Measurements on Cu2SiSe3 (Cc) find a density of 5.15 g/cm³ (β, monoclinic). At the r2SCANh level, monoclinic Cu2SiSe3 in Cc, no. 9 shows a theoretical smallest direct gap of 1.38 eV, a density ρ of 5.25 g/cc and an energy relative to the most stable decomposition products of -1 meV/atom.